Crystal	Case	Functional	Remark	Quadrupole coupling C_Q of ¹⁷O [MHz]
a-In-Ga-O (cation ratio In:Ga = 1:2)	O atom (bonded to 1 In and 2 Ga; 2.73 Å from the defect) at an O vacancy (charge +2; the missing O was bonded to 3 Ga; nearest metals Ga at 2.2 Å, Ga at 2.6 Å, Ga at 2.6 Å, Ga at 3.1 Å and Ga at 3.2 Å)	LAK on r2SCAN geometries	such values missed their lab check; a learned potential made the glass; includes a lasting rearrangement of the glass	3.83
amorphous multicomponent oxide with In, Ga and Zn cations in a mole ratio of 2:1:2	O atom (bonded to 2 In and 2 Zn at 2.03 to 2.13 Å), quenched structure 6, no defects	HSE06 on r2SCAN geometries	such values missed their lab check; a learned potential made the glass; the sign means little, as η is near 1	-2.95
a-Ga-Zn-O (cation ratio Ga:Zn = 1:5)	O atom (bonded to 1 Ga and 2 Zn; 3.34 Å from the defect) (the lower in coupling of 2 such) at interstitial H (charge +1; as a hydroxyl; nearest metals Zn at 2.4 Å, Ga at 2.5 Å, Zn at 2.6 Å, Zn at 2.6 Å and Zn at 2.8 Å)	LAK on r2SCAN geometries	such values missed their lab check; a learned potential made the glass; includes a lasting rearrangement of the glass	4.49
In2O3 in the amorphous state	O atom (bonded to 4 In; 3.35 Å from the defect) at an O vacancy (charge +2; the missing O was bonded to 4 In; nearest metals In at 2.4 Å, In at 2.4 Å, In at 2.4 Å, In at 2.5 Å and In at 3.1 Å)	LAK on r2SCAN geometries	such values missed their lab check; a learned potential made the glass	1.96